First-principles data

TiHfCN (R3m), +1.5% shear strain between [1-100] and [0001]; PET-OMAD-S (machine-learned potential); ΔE vs. the undeformed cell: 1.490 meV atom⁻¹; shear stress τ: 2.939 GPa
orthorhombic perovskite TiBaO3, -3% biaxial strain in the (001) plane; GGA-PBE; ΔE vs. the undeformed cell: 25.02 meV atom⁻¹; average in-plane normal stress (+ tensile, − compressive): -10.56 GPa
Chevrel-phase Mo6BaS8, -0.8% biaxial strain in the (0001) plane; PET-OMat-S (machine-learned potential); ΔE vs. the undeformed cell: 0.683 meV atom⁻¹; average in-plane normal stress (+ tensile, − compressive): -0.633 GPa
Al2NP (P3m1, trigonal), -1% biaxial strain in the (11-20) plane; GGA-PBE; ΔE vs. the undeformed cell: 2.241 meV atom⁻¹; average in-plane normal stress (+ tensile, − compressive): -2.373 GPa
ZnPbO2 (P4/nmm, tetragonal), +1% biaxial strain in the (001) plane; GGA-PBEsol; ΔE vs. the undeformed cell: 2.079 meV atom⁻¹; average in-plane normal stress (+ tensile, − compressive): 2.007 GPa
Ga2In4P3As3 (Cm, monoclinic), +1.8% shear strain between [001] and [010]; GGA-PBEsol; ΔE vs. the undeformed cell: 0.572 meV atom⁻¹; shear stress τ: 0.409 GPa
TiO2 (Fd-3m, cubic), +1.2% biaxial strain in the (001) plane; GGA-PBEsol; ΔE vs. the undeformed cell: 1.237 meV atom⁻¹; average in-plane normal stress (+ tensile, − compressive): 0.748 GPa
Ga4TeSeS2 (P3m1, trigonal), +1.6% biaxial strain in the (0001) plane, other dimensions held; LDA; ΔE vs. the undeformed cell: 4.497 meV atom⁻¹; average in-plane normal stress (+ tensile, − compressive): 1.825 GPa
In4NP3 (R3m, rhombohedral), -3% uniaxial strain along [1-100]; GGA-PBE; ΔE vs. the undeformed cell: 5.159 meV atom⁻¹; uniaxial stress (tension positive): -2.362 GPa
Cd2ZnSe3 (I-4m2), +2% biaxial strain in the (001) plane; Stillinger-Weber (force field); ΔE vs. the undeformed cell: 6.240 meV atom⁻¹; average in-plane normal stress (+ tensile, − compressive): 1.885 GPa
TiSiO4 (I41md, tetragonal), -0.75% biaxial strain in the (100) plane; MACE-MPA-0 (machine-learned potential); ΔE vs. the undeformed cell: 2.150 meV atom⁻¹; average in-plane normal stress (+ tensile, − compressive): -5.015 GPa
Mo3Nb3C4 (P4mm, tetragonal), +1.6% biaxial strain in the (001) plane, other dimensions held; MACE-MPA-0 (machine-learned potential); ΔE vs. the undeformed cell: 14.18 meV atom⁻¹; average in-plane normal stress (+ tensile, − compressive): 10.93 GPa
wurtzite InSb (P63mc), +2% biaxial strain in the (0001) plane; GGA-PBEsol; ΔE vs. the undeformed cell: 6.618 meV atom⁻¹; average in-plane normal stress (+ tensile, − compressive): 1.582 GPa
GaIn3PSb3 (Pmm2, orthorhombic), +2.25% biaxial strain in the (001) plane, other dimensions held; MACE-MPA-0 (machine-learned potential); ΔE vs. the undeformed cell: 9.921 meV atom⁻¹; average in-plane normal stress (+ tensile, − compressive): 2.112 GPa
AlPO4 (I-4, tetragonal), -2.25% biaxial strain in the (001) plane, other dimensions held; r²SCAN; ΔE vs. the undeformed cell: 2.015 meV atom⁻¹; average in-plane normal stress (+ tensile, − compressive): -0.967 GPa
NiBe (Pm-3m, cubic), +1.6% biaxial strain in the (001) plane, other dimensions held; PET-MAD-S 1.6 (machine-learned potential); ΔE vs. the undeformed cell: 5.567 meV atom⁻¹; average in-plane normal stress (+ tensile, − compressive): 6.199 GPa
VHf2Se6, freestanding sheet, +1% biaxial strain in its plane; PET-OMat-S (machine-learned potential); ΔE vs. the undeformed cell: 1.698 meV atom⁻¹; mean in-plane stress (σxx + σyy)/2 (negative in compression): 0.691 N/m
Cd3SeTe2 (C222, orthorhombic), -4.5% biaxial strain in the (100) plane, other dimensions held; GGA-PBE; ΔE vs. the undeformed cell: 43.65 meV atom⁻¹; average in-plane normal stress (+ tensile, − compressive): -5.599 GPa
Mn2YBaO5 (P4/mmm, tetragonal), +2.4% uniaxial strain along [001], other dimensions held; PET-OMat-S (machine-learned potential) (remark: not the ground state); ΔE vs. the undeformed cell: 3.716 meV atom⁻¹; uniaxial stress (tension positive): 3.473 GPa
NiAs-type CrTe, +1% uniaxial strain along [11-20]; MACE-MPA-0 (machine-learned potential); ΔE vs. the undeformed cell: 0.411 meV atom⁻¹; uniaxial stress (tension positive): 0.567 GPa
thorianite (ThO2), +1.8% shear strain between [001] and [110]; LAK; ΔE vs. the undeformed cell: 1.021 meV atom⁻¹; shear stress τ: 1.222 GPa
Ba2TiSnO6 (P4/mmm), -1.5% biaxial strain in the (110) plane; rigid-ion Morse (force field); ΔE vs. the undeformed cell: 4.909 meV atom⁻¹; average in-plane normal stress (+ tensile, − compressive): -4.009 GPa
zinc blende BP (F-43m, cubic), +3% uniaxial strain along [111]; PET-OMat-S (machine-learned potential); ΔE vs. the undeformed cell: 11.34 meV atom⁻¹; uniaxial stress (tension positive): 10.26 GPa
CuAu-ordered InGaSb2 (P-4m2), +2% biaxial strain in the (001) plane, other dimensions held; PET-OMAD-S+D3(BJ) (machine-learned potential); ΔE vs. the undeformed cell: 7.619 meV atom⁻¹; average in-plane normal stress (+ tensile, − compressive): 1.897 GPa
Pb5AgLa (P4/mmm, tetragonal), +1.5% biaxial strain in the (001) plane, other dimensions held; PET-OMAD-S (machine-learned potential); ΔE vs. the undeformed cell: 3.635 meV atom⁻¹; average in-plane normal stress (+ tensile, − compressive): 1.297 GPa
Nb2Ta2AsP3 (Cm, monoclinic), -1.2% biaxial strain in the (010) plane; PET-MAD-S 1.6 (machine-learned potential); ΔE vs. the undeformed cell: 4.416 meV atom⁻¹; average in-plane normal stress (+ tensile, − compressive): -3.705 GPa
NiBr2 (R-3m), +2.4% biaxial strain in the (0001) plane; CHGNet 0.3.0+D3(BJ) (machine-learned potential); ΔE vs. the undeformed cell: 4.274 meV atom⁻¹; average in-plane normal stress (+ tensile, − compressive): 1.203 GPa
Hg2STe (P-4m2, tetragonal), +0.5% biaxial strain in the (001) plane; MACE-MPA-0 (machine-learned potential); ΔE vs. the undeformed cell: 0.185 meV atom⁻¹; average in-plane normal stress (+ tensile, − compressive): 0.186 GPa
Zn2SiO4-II, +3.6% uniaxial strain along [001]; MACE-MPA-0 (machine-learned potential); ΔE vs. the undeformed cell: 3.864 meV atom⁻¹; uniaxial stress (tension positive): 2.917 GPa
Cu3Co4 (P3m1, trigonal), +1.5% shear strain between [1-100] and [11-20]; MEAM (force field); ΔE vs. the undeformed cell: 0.618 meV atom⁻¹; shear stress τ: 1.153 GPa
Sb3N5 (Cmcm, orthorhombic), +1.2% uniaxial strain along [001]; GGA-PBEsol; ΔE vs. the undeformed cell: 1.502 meV atom⁻¹; uniaxial stress (tension positive): 2.971 GPa
ZnTe (F-43m), +3% biaxial strain in the (001) plane; bond-order (force field); ΔE vs. the undeformed cell: 8.867 meV atom⁻¹; average in-plane normal stress (+ tensile, − compressive): 1.606 GPa